underdense amorphous InGaZnO₄ of density 5.53 g/cm³, In atom (bonded to 5 O; 2.90 Å from the defect) at interstitial H (charge -1; as a hydroxyl; nearest metals Ga at 2.3 Å, Zn at 2.4 Å, Zn at 2.7 Å, Ga at 2.8 Å and In at 2.9 Å) | r2SCAN (remark: such values missed their lab check, which had only other elements; a learned potential made the glass; metals trap two of the electrons, and in HSE06 such forms are almost never as stable as charge +1) | quadrupole coupling C_Q of ¹¹⁵In -61 MHz | field-gradient asymmetry η 0.40